* NbPtNi2Si4 (Pm): LDA density of states within about 0.2 eV of the Fermi energy 0.420 states/eV per atom
* Sn3Y (Fm-3m, cubic), cell parameters taken from YCd3: rev-vdW-DF2 density of states within about 0.2 eV of the Fermi energy 0.732 states/eV per atom, elastic tensor component C11 31.95 GPa, elastic tensor component C12 163.8 GPa, elastic tensor component C44 16.52 GPa